Within r2SCAN+rVV10, the etch step (*Ge)2(*SiH)SiH + H2O2(g) → (*Ge)2SiH(OH) + *SiH(OH) (H2O2 breaking the Si-Si dimer bond; Ge in place of two of the site's Si neighbours) on (2×1) Si(100) with H on every dimer atom, one each (1.18 nm² slab cell) (remark: other bonds change too) is found to have a zero-point vibrational energy correction to the reaction energy, separated reactants to product of 0.05 eV.